Calculated properties

ordered Sn0.5Ge0.5Se0.5Te0.5 (space group Cm, monoclinic) / HSE06 (remark: doubtful: the gap is so narrow that the bands may be crossed or inverted) / theoretical lowest direct bandgap: 0.298 eV
θ-aluminium oxide / HSE06 / theoretical lowest direct bandgap: 6.617 eV; vs experiment: Al2O3 (hR10, R-3c): band gap 8.7 eV (ceramic, >99% purity)
MgSSnTe(11-20) surface (space group R3m, rhombohedral), 18.3 Å film / LDA / theoretical lowest direct bandgap: 0.522 eV
scotlandite (lead sulphite), (010) surface plane, 10.6 Å film / r2SCAN+rVV10 / theoretical lowest direct bandgap: 3.453 eV